Simulation summary

According to r²SCAN, MgGaAl2 (space group P4/mmm, #123) has an average interband ε₂ between 800 and 2500 nm of 63.
According to r²SCAN, DyCoSi2 (space group Cmcm) has an average interband ε₂ between 800 and 2500 nm of 24.
According to r²SCAN, Hf6CoSb2 (space group P-62m, #189) has an average interband ε₂ between 800 and 2500 nm of 30.
At the r²SCAN level, Ba2Ir3As4 (space group Fmmm, #69) shows an average interband ε₂ between 800 and 2500 nm of 3.7.
According to r²SCAN, La3Cd2As6 (space group C2/m, #12) has an average interband ε₂ between 800 and 2500 nm of 7.8.
At the r²SCAN level, Hf2IrPd (space group Cmcm) shows an average interband ε₂ between 800 and 2500 nm of 34.
According to r²SCAN, VFe2Pt (space group P4/mmm, #123) has an average interband ε₂ between 800 and 2500 nm of 27.
According to r²SCAN+rVV10, La4BiNSe2 (space group Cmcm, #63) has an average interband ε₂ between 800 and 2500 nm of 10.
At the r²SCAN level, CaAg2Ge (space group Cm, #8) shows an average interband ε₂ between 800 and 2500 nm of 34.
At the r²SCAN level, Ru2TaGe (space group I4/mmm, #139) shows an average interband ε₂ between 800 and 2500 nm of 11.
At the r²SCAN level, TaNiZn (space group Pmma, #51) shows an average interband ε₂ between 800 and 2500 nm of 37.
At the r²SCAN level, Pd5Cu2Zn2 (space group Cm, #8) shows an average interband ε₂ between 800 and 2500 nm of 43.